First-principles data

Task: estimate the GGA-PBEsol result for AlCuHfRh (No. 216).
Answer: density of states within about 0.4 eV of the Fermi energy 0.567 states/eV per atom

Task: estimate the GGA-PBEsol result for a neutral Sn vacancy in HfSn2SiO8 (Immm) (24-atom cell) (remark: doubtful: the moment doesn't fit the electron count, so bands are partly filled on this k-mesh).
Answer: net spin magnetization integrated over the cell 2.462 Bohr magnetons and highest spin magnetic moment among all atomic sites 0.416 Bohr magnetons

Q: What does r²SCAN give for PtSrZn (No. 194)?
A: The cell length a is 4.350 Å, the unit-cell parameter c is 8.654 Å, the density ρ is 8.149 g/cc, the mean nearest-neighbour distance is 2.780 Å and the closest atom–atom distance is 2.512 Å.

Task: estimate the r²SCAN+D3(BJ) result for neutral antisite phosphorus on the vanadium sublattice (P$_{V}$) (8-fold site) in P$_3$V$_5$ (No. 193) (P-rich environment, 32 atoms per supercell).
Answer: formation energy E$_f$ 1.85 eV

Task: estimate the r²SCAN result for Sr2InGa3O8 (R-3m).
Answer: electron effective mass m* 0.30 mₑ

Task: estimate the SG4 result for a Br$_6$CsGeSc(11$\bar{2}$0) slab (No. 149) (film 14.0 angstroms in thickness).
Answer: ionisation energy 6.26 eV

Task: estimate the HSE result for F$_8$Sn$_2$Zr (No. 12).
Answer: hole effective mass m$_h$* harmonically averaged over directions 1.145 mₑ

Q: What does PBE0-1/3 give for Ba6Au3SbAs2 (Immm)?
A: The v$_t$ (polycrystal) is 1.771 km s⁻¹ and the Debye temperature Θ$_D$ from the average sound velocity is 182.5 K.

Task: estimate the r²SCAN result for a FNdS(001) slab (No. 129) (film 20.4 angstroms in thickness).
Answer: net magnetization 1.00 Bohr magnetons per atom

Q: What does HSE give for a tellurium atom occupying an antimony lattice site (Te$_{Sb}$) in Cu$_2$Sb$_2$SnSr (No. 164) (substituted fraction x = 1/8)?
A: The density of states within about 0.4 eV of the Fermi energy is 0.165 states/eV per atom.

Q: What does r²SCAN+SOC give for a Te$_4$Ti$_5$(101) slab (No. 87) (film 13.8 angstroms in thickness) (remark: doubtful: it includes the strain energy of another functional's geometry)?
A: The surface energy per unit area is 1.18 J m-2.

Q: What does r²SCAN give for Ca$_2$Hf$_3$O$_8$ (No. 12)?
A: The cell volume per atom is 14.0 Å³ per atom.

Task: estimate the GGA-PBEsol result for P substituting for C (site 5 of 8) in TaSiC2 (Cm) (1 in 24) (remark: doubtful: it relaxed to a cell whose proportions differ from the given one's by over 8%).
Answer: density of states within about 0.4 eV of the Fermi energy 0.368 states/eV per atom

Q: What does WC give for an Ag$_2$La$_4$O(001) slab (No. 139) (film 15.1 angstroms in thickness) (remark: doubtful: it includes the strain energy of another functional's geometry)?
A: The surface energy per unit area is 0.83 J m-2.

Task: estimate the r²SCAN result for neutral antisite silver on the sulfur sublattice (Ag$_{S}$) in Ag$_3$HfNaS$_4$ (No. 215) (36-atom host supercell).
Answer: calculated largest eigenvalue gap in the neighborhood of the Fermi level 1.751 eV and calculated ε(lowest unoccupied) − ε(highest occupied) 0.000 eV

Task: estimate the HSE result for a neutral silver vacancy (V$_{Ag}$) in AgBr$_3$Mn (No. 12) (30-atom host supercell).
Answer: calculated largest eigenvalue gap in the neighborhood of the Fermi level 3.516 eV, calculated ε(lowest unoccupied) − ε(highest occupied) 0.000 eV, net spin magnetization integrated over the cell 29 Bohr magnetons and highest spin magnetic moment among all atomic sites 4.525 Bohr magnetons

Task: estimate the PET-OMat-S+D3(BJ) (machine-learned potential) result for a 2D form of S$_4$Se$_6$Sn$_3$Ti$_2$ (No. 8) (2 ML).
Answer: cleavage energy E$_{cl}$ 0.40 J m-2

Q: What does HSE give for NiSr$_3$ (No. 182)?
A: The calculated band gap E$_g$ is 0.00 eV.

Q: What does r²SCAN+D3(BJ)-ATM give for Ru substituting for Cu in Ba2CuO3 (Immm) (1 in 5)?
A: The density of states within about 0.4 eV of the Fermi energy is 0.106 states/eV per atom, the spin polarization near E$_F$ is -1.09 %, the net spin magnetization integrated over the cell is 4 Bohr magnetons and the highest spin magnetic moment among all atomic sites is 1.782 Bohr magnetons.

Q: What does r²SCAN+SOC give for the (110) surface of HfTiAuCu (P4mm) (6.9 Å film)?
A: The vacuum work function is 4.37 eV.

Q: What does DFT-LDA give for ordered Mg$_2$Si$_{0.25}$Sn$_{0.75}$ (No. 221)?
A: The cell volume per atom is 23.8 Å³ per atom.

Task: estimate the HSE03 result for a gold atom occupying a rhodium lattice site (Au$_{Rh}$) (8-fold site) in NiRh$_3$Zn$_4$ (No. 123) (substituted fraction x = 1/12) (remark: doubtful).
Answer: density of states within about 0.4 eV of the Fermi energy 0.332 states/eV per atom

Task: estimate the r²SCAN result for an aluminum atom occupying an indium lattice site (Al$_{In}$) (12-fold site) in BaIn$_6$Pt$_4$ (No. 187) (substituted fraction x = 1/18).
Answer: substitution energy -0.16 eV

Task: estimate the HSE result for the (001) surface of Sc2S3 (Fddd) (16.4 Å film).
Answer: mean nearest-neighbour distance 2.515 Å, slab thickness between the outermost nuclei 14.69 Å and closest atom–atom distance 2.432 Å

Q: What does r²SCAN give for an yttrium atom occupying a hafnium lattice site (Y$_{Hf}$) in HfScZr$_2$ (No. 123) (substituted fraction x = 1/8)?
A: The substitution energy is 0.14 eV.

Q: What does GGA-PBEsol give for an oxygen atom occupying a carbon lattice site (O$_{C}$) (site 4 of 5) in C$_5$SiTa$_5$Ti (No. 8) (O doping level: 10%)?
A: The density of states within about 0.4 eV of the Fermi energy is 0.350 states/eV per atom.

Q: What does HSE give for the (110) surface of Cs2TaBr2I4 (C2/m) (6.4 Å film)?
A: The calculated band gap E$_g$ is 0.00 eV.

Task: estimate the DFT-LDA result for a GaPu$_3$(111) slab (No. 221) (film 10.3 angstroms in thickness) (remark: not the ground state).
Answer: vacuum work function 3.58 eV

Task: estimate the r²SCAN result for P$_2$Ru$_4$Y (No. 136).
Answer: cell volume per atom 14.9 Å³ per atom

Task: estimate the HISS result for the (110) surface of Ag4CuIn (P4/mmm) (4.2 Å film) (remark: doubtful: it includes the strain energy of another functional's geometry).
Answer: surface energy per unit area 0.87 J m-2

Q: What does r²SCAN+SOC give for Hf substituting for Y in YPdGe2 (P21/m) (1 in 8) (remark: doubtful: it includes the strain energy of another functional's geometry)?
A: The substitution energy is 1.86 eV.

Task: estimate the rVV10 result for a neutral selenium vacancy (V$_{Se}$) (site 4 of 7) in Pt$_3$SSe$_7$Sn (No. 156) (36 atoms per supercell, pure elements as reference).
Answer: formation energy E$_f$ 1.75 eV